Simulation summary

harmonic transition-state theory on optB88-vdW//rev-vdW-DF2 gives the reaction Ti(N(CH3)2)2Cl* + AlH(CH3)2Cl* → Ti(N(CH3)2)2(CH3)Cl* + AlH(CH3)Cl* on Al-terminated Al3Ti(110) (remark: the same calculation in rev-vdW-DF2 missed its lab check on barriers) a log₁₀(k_1/s⁻¹), forward step, per site with θ = 1 for each adsorbed reactant, T = 200 °C of 1.8, a log₁₀(k_1/s⁻¹), forward step, per site with θ = 1 for each adsorbed reactant, T = 300 °C of 3.4, a log₁₀(k_1/s⁻¹), forward step, per site with θ = 1 for each adsorbed reactant, T = 400 °C of 4.6 and a log10 of the reverse rate coefficient in s⁻¹ per surface site at 300 °C, for unit coverages of the reacting species of 5.6.

ωB97M-V//ωB97X-D3(BJ) gives the gas-phase dissociation SiHMeCl2 → SiHCl2 + CH3 (remark: not checked against measurements) a bond dissociation energy at 0 K of 4.02 eV.

rev-vdW-DF2 gives Au5 cluster on defective freestanding 1L-MoS₂, with 1 of every 16 top-face S atoms missing (putative global minimum, unreacted with the surface) (remark: the same calculation in r2SCAN+rVV10 missed its lab check; each separated part has a vacancy of its own) an E_b/n relative to isolated adatoms (positive = attractive) of -0.37 eV, an E_detach (one atom to an isolated adatom) of -0.14 eV and a reaction energy for dissociation into adsorbed fragments of 3 and 2 atoms of -0.22 eV.

PBEsol ΔSCF on r2SCAN+rVV10 geometries gives a surface Ir atom (bonded to 9 Ir, and to F of the adsorbate; 1.3 Å below the adsorbate-free surface's top heavy atom) beside intact adsorbed hexafluorobutadiene on Ir(111) with one fcc-bound O atom per four top-layer Ir atoms (2×2 periodicity) (adsorbed at a surface density of 0.98 × 10¹⁴ per cm²) (remark: its lab check passed, but had no case like this; at best metastable, as a reacted form is lower; a bond of the surface opens) an Ir 4f7/2 binding energy (referenced to the Fermi level, calibrated to one measured line) of 60.58 eV and a XPS chemical shift of Ir 4f7/2 from the substrate component of -0.23 eV.

rev-vdW-DF2//r2SCAN+rVV10 gives initially bare Cu(110), after adsorbing 16.7 S per nm² (0.72 nm² cell) (remark: a rebuilt layer, which a real surface needn't reach; r2SCAN+rVV10 missed its lab check on level shifts) a work function (WF) of 5.43 eV and a work function change relative to the unmodified surface of 0.71 eV.

r2SCAN ΔSCF on r2SCAN+rVV10 geometries gives a Hf atom (bonded to 4 O, and to O of the surface) of intact adsorbed Hf(OMe)4 on amorphous SiO2 with 4.1 Si-CH3 per nm² (coverage 0.69 per nm²) (remark: not checked against measurements; one small patch, and a learned potential made the glass; less sure for a transition metal in a compound) a core-level Hf 4f7/2 binding-energy shift (relative to Hf bonded to 4 O in gaseous Hf(OMe)4) of -0.06 eV, an initial-state part of the Hf 4f7/2 shift (relative to Hf bonded to 4 O in gaseous Hf(OMe)4) of 0.81 eV and a final-state (screening) part of the Hf 4f7/2 shift (relative to Hf bonded to 4 O in gaseous Hf(OMe)4) of -0.87 eV.

HISS predicts that interstitial Cd (Cdᵢ) in diamond cubic silicon in Fd3̄m, no. 227 (net spin moment: 0 μB for charge +2, 1 μB for charge +1) (remark: one charge is never the lowest (negative U)) has a generalized coordinate change ΔQ, charge states +2/+1 of 0.29 amu^½ Å and a ΔR_max between charge states +2 and +1 of 0.01 Å.

PBEsol ΔSCF on HSE06 geometries gives a Si atom (bonded to 3 N at 1.75 to 1.77 Å and 1 Si at 2.42 Å; 1.8 Å from the defect's centre; 2.2 Å into the amorphous Si3N4 from the interface at the Ga face (0001) of GaN) at an N vacancy (charge -1; 1.5 Å into the amorphous Si3N4 from the interface at the Ga face (0001) of GaN) in a stack of Si3N4 on the polar faces of GaN (remark: atoms' shifts narrowly missed their lab check; one small model of the interface; a bond of the stack has broken; the frozen core made Si's shifts 12% too large in test molecules) an E_B(Si 2p, with defect) − E_B(Si 2p, same atom without defect) of -1.22 eV, a ΔE_B^initial(Si 2p) vs. the same atom without the defect of -0.94 eV and a final-state contribution to the Si 2p core-level shift relative to the same atom without the defect of -0.28 eV.

r2SCAN+rVV10 gives the reaction B-N + H2 → B-H + H-N of one molecule with one B-N bond in amorphous SiBCN with 8% H (modelled as Si28B24N54C8H10) (at one 1.46 Å bond picked as typical, with the attacked B bonded to 2 N and 1 C, and the leaving N to 2 B and 1 Si at angles of 113° and 137° to the bond, in the product) (remark: the glass is a bond-switching model) a net Bader charge of the boron atom under attack of 2.01 e, a net atomic charge of the leaving N from Bader analysis of -1.94 e, a QTAIM charge of the molecule's attacking H atom of -0.64 e and a QTAIM charge of the transferred H atom of 0.43 e.

ωB97M-V//ωB97X-D3(BJ) gives the gas-phase release of a singly charged bromine cation from WCl₂Br⁺ to form WCl₂ (remark: not checked against measurements; a ground state's spin is unsure) a fragmentation energy at 0 K of 7.23 eV.

rev-vdW-DF2 gives CH₂C(O)CHC(CH₂)O on I-precovered Rh(111) (3.0 I/nm²) (1.01 nm² surface supercell) a nearest surface Rh distance from adsorbate C of 2.12 Å, a nearest surface Rh distance from adsorbate O of 2.08 Å, a longest carbon-carbon bond length in the adsorbate of 1.47 Å and a maximum C–O bond distance in the adsorbate of 1.32 Å.

hybrid DFT (HSE06) gives a substitutional Rh impurity at the Ga site (Rh_Ga) in beta-gallia in C2/m, no. 12 (Wyckoff position 4i, 6-fold coordinated by O, average bond length 2.00 Å) (remark: less sure for a partly filled d or f shell; the carriers may be the host's own; a charge may not be stable; the host's gap may be too narrow) a (+/2+) defect level above the top of the valence band of 0.31 eV and a (+/2+) defect level below the bottom of the conduction band of 3.91 eV.

DFT (r2SCAN) gives (111) cleavage through a layer of substitutional Ta on Al sites in aluminum in Fm3̄m, no. 225 (1 Ta per 4 primitive in-plane unit cells (planar density 3.63 × 10¹⁴ cm⁻²), electrically neutral cell, fracture plane between layers initially 2.30 Å apart) (remark: not checked against measurements) a relaxed work of separation W_sep (both surfaces combined) of 2.12 J/m².

DFT (r2SCAN) gives a Ga atom (bonded to 4 O; 2.80 Å from the defect) at interstitial H (charge +1; as a hydroxyl; nearest metals Zn at 2.3 Å, Ga at 2.4 Å, Ga at 2.8 Å, Zn at 3.0 Å and Zn at 3.1 Å) in amorphous gallium zinc oxide with an atomic Ga:Zn ratio of 1:2 (remark: such values missed their lab check; a learned potential made the glass; includes a lasting rearrangement of the glass) a ⁷¹Ga QCC (C_Q) of 7.3 MHz and an asymmetry parameter η of the electric field gradient tensor of 0.52.

HISS predicts that a substitutional Zn impurity at the Si site (Zn_Si) in disilicon dinitride oxide in Cmc2₁, no. 36 (total magnetic moment 3 μB for q = +1 and 2 μB for q = 0, metastable configuration at q = 0) (remark: the spin is unsure; such values missed their lab check) has a vertical transition energy for radiative electron capture, initial charge state +1 of 5.33 eV, a vertical photoionisation energy for electron release from charge state 0 of 7.42 eV and a vertical valence-band-to-defect transition energy, initial charge +1 of 2.10 eV.

ωB97M-V//ωB97X-D3(BJ) predicts that the gas-phase dissociation GaCpCl2 → GaCpCl + Cl (remark: not checked against measurements) has a bond dissociation energy at 0 K of 4.09 eV.

B2GP-PLYP-D3(BJ)//ωB97X-D3(BJ) predicts that gaseous RuF2(CO)2 (name: dicarbonyldifluororuthenium) (remark: not checked against measurements; a ground state's spin is unsure) has a vertical ionization potential of 10.20 eV, an IP_ad of 9.26 eV, a vertical electron affinity EA_v of 1.95 eV and an electron affinity E(optimized neutral) − E(optimized anion) of 3.50 eV.

ωB97M-V//ωB97X-D3(BJ) gives the gas-phase ion-pair formation e⁻ + B(allyl)Cl2 → BCl2⁻ + allyl⁺ + e⁻ (remark: not checked against measurements) an E_th (thermochemical, 0 K) of 10.47 eV.

transition-state theory on rev-vdW-DF2//r2SCAN+rVV10 predicts that the reaction Si2Cl6 → Si(SiCl3)Cl2* + Cl* at a full inhibitor layer of butanethiol (bound by BuSH → C4H9* + S* + ½ H2; 2.7 per nm²) on bare W(110) (1.48 nm² cell, gas at 10 Pa) (remark: not checked against measurements; from a constrained structure, not a true saddle; the product can fall back, so it assumes a further step that takes 1 s; the true top may be higher; with estimated vibrations) has a log10 of net reaction events per site per second at 250 °C, disregarding competing reactions of -13.0, a log10 of net reaction events per site per second at 400 °C, disregarding competing reactions of -13.3 and a log10 of net reaction events per site per second at 550 °C, disregarding competing reactions of -13.5.

r2SCAN ΔSCF on r2SCAN+rVV10 geometries predicts that a surface Ru atom (bonded to H, 6 Al and 4 Ru, and to B of the adsorbate; 0.1 Å above the adsorbate-free surface's top heavy atom; one of 2 alike) beside intact adsorbed BH3 on clean RuAl(110) surface (adsorbed at a surface density of 1.00 × 10¹⁴ per cm²) (remark: its lab check passed, but had no case like this; partly dissociated, with a bond stretched by over 18%; its calibration, in a metal, may not carry over) has a Ru 3d5/2 binding energy (referenced to the Fermi level, calibrated to one measured line) of 279.05 eV.

r2SCAN+rVV10 gives Mo(C6H6)2 adsorbed on a full inhibitor layer of (dimethylamino)trimethylsilane (bound by SiMe3(NMe2) → SiC5H14N* + ½ H2; 2.0 per nm²), less one molecule per cell, on Mo (110), bare (1.54 nm² surface unit cell) a d_min(C_molecule–Mo_surface) of 2.21 Å, a d_min(Mo_mol–Mo_surf) of 2.58 Å, a z(Mo, precursor) − z(top heavy atom, undisturbed layer) of -2.7 Å and an adsorbate net charge from Bader analysis of -1.19 e.

PBEsol (partly with r2SCAN force constants) + T-matrix and Boltzmann transport predicts that interstitial Al (Alᵢ) in zinc-blende gallium(III) arsenide in F4̄3m, no. 216 (1E20 defects/cc, defect charge +3, free-carrier scattering off) (remark: the same calculation in r2SCAN missed its lab check on dopants that give free carriers; the defect's scattering is probably a little low) has a lattice thermal conductivity κ_L at 300 K with the defect modeled as a massless force-constant perturbation of 22.9 W m⁻¹ K⁻¹.

HSE06 + one-dimensional multiphonon theory gives interstitial O in beta-Si3N4 in P63/m (net spin 1 μB at charge -1 and 0 μB at charge -2) (remark: one charge is never the lowest (negative U); the carrier changes its orbital on the way; one vibration describes it poorly; depends on where the coupling is taken; such values missed their lab check badly, and real capture can be far faster) an electron-capture cross section of the -1 charge state at 300 K, direct multiphonon process of 5e-23 cm², an electron-capture cross section of the -1 charge state at 150 K, direct multiphonon process of 3.1e-24 cm², an electron-capture cross section of the -1 charge state at 450 K, direct multiphonon process of 3.1e-22 cm², an electron capture coefficient C_n at 300 K by direct multiphonon capture, initial charge state -1 of 6.9e-16 cm³/s and an activation energy of the electron capture cross-section near 300 K, charge state -1 of 0.11 eV.

RPBE//rev-vdW-DF2 predicts that cyclo[CH(SiCl3)CHCHCHCH] adsorbed on Si-terminated C49-TiSi2(021) (axes a < c < b) (remark: the same calculation in rev-vdW-DF2 missed its lab check) has an E_ads (negative if bound) of 0.23 eV and a ΔE_form (ref. HCl(g), SiH₄(g), CH₄(g), H₂(g)) of 4.75 eV.